Simulation summary

* monoclinic Mo6C5 in C2/m: DFT-PBE smallest interatomic separation 1.997 Å